{"compound": "CoAl2O4", "space_group": "No. 227", "system": "Mn atom occupying a Co lattice site, on 1 of 4 sublattice sites", "method": "mBJ", "net spin magnetization integrated over the cell [μ_B]": 2, "largest on-site spin moment [μ_B]": 4.462}
{"compound": "Mo3CrN4", "space_group": "No. 164", "system": "In atom occupying a Cr lattice site, on 1 of 4 sublattice sites", "method": "PBE", "remark": "doubtful", "net spin magnetization integrated over the cell [μ_B]": 4.322, "largest on-site spin moment [μ_B]": 1.270}
{"compound": "BaTiO3", "space_group": "No. 35", "system": "N atom occupying an O lattice site (6-fold site), +2.4% biaxial strain in the (110) plane, 1/18 doping", "method": "PBE", "net spin magnetization integrated over the cell [μ_B]": 1, "largest on-site spin moment [μ_B]": 0.550}
{"compound": "CrAlO2Cl2", "space_group": "No. 25", "system": "N atom occupying an O lattice site (site 2 of 2), 12.5% N substitution", "method": "vdW-DF-C09", "net spin magnetization integrated over the cell [μ_B]": 11, "largest on-site spin moment [μ_B]": 2.744}
{"compound": "NaAgCl2", "space_group": "No. 156", "system": "Mn atom occupying an Ag lattice site (site 2 of 3), on 1 of 9 sublattice sites", "method": "LDA", "remark": "doubtful: the moment doesn't fit the electron count, so bands are partly filled on this k-mesh", "net spin magnetization integrated over the cell [μ_B]": 4.444, "largest on-site spin moment [μ_B]": 4.301}
{"compound": "KFeSe2", "space_group": "No. 5", "system": "neutral Se vacancy defect, supercell size: 32 atoms", "method": "r2SCAN", "net spin magnetization integrated over the cell [μ_B]": 0.000, "largest on-site spin moment [μ_B]": 3.364}
{"compound": "CdCr2S4", "space_group": "No. 141", "system": "Al atom occupying a Cd lattice site, on 1 of 4 sublattice sites", "method": "PBEsol", "remark": "doubtful: the moment doesn't fit the electron count, so bands are partly filled on this k-mesh", "net spin magnetization integrated over the cell [μ_B]": 23.39, "largest on-site spin moment [μ_B]": 2.673}
{"compound": "Mg2GeSiO6", "space_group": "No. 146", "system": "neutral Mg vacancy defect (site 1 of 2), supercell size: 40 atoms", "method": "PBEsol", "net spin magnetization integrated over the cell [μ_B]": 2, "largest on-site spin moment [μ_B]": 0.175}
{"compound": "perovskite KMgF3", "space_group": "No. 221", "system": "neutral Mg vacancy defect, supercell size: 40 atoms", "method": "PBE", "net spin magnetization integrated over the cell [μ_B]": 2, "largest on-site spin moment [μ_B]": 0.217}
{"compound": "LuNbSe4", "space_group": "P-6m2", "system": "Ti substituting for Nb, under -1% of biaxial strain in the (0001) plane, 1 in 4", "method": "PBE+D3(BJ)", "remark": "doubtful", "net spin magnetization integrated over the cell [μ_B]": 0.195}
{"compound": "anatase-type SnO2", "system": "P atom occupying an O lattice site, on 1 of 20 sublattice sites", "method": "PBEsol", "net spin magnetization integrated over the cell [μ_B]": 1, "largest on-site spin moment [μ_B]": 0.436}
{"compound": "CrGaO3", "space_group": "No. 155", "system": "neutral Ga-on-Cr antisite, supercell size: 40 atoms", "method": "PBEsol", "net spin magnetization integrated over the cell [μ_B]": 3, "largest on-site spin moment [μ_B]": 2.701}